{"formula": "the Σ33 (441)[1-10] symmetric tilt grain boundary in bcc W", "xc": "r²SCAN", "nearest-neighbour W–W spacing (minimum) [angstrom]": 2.47}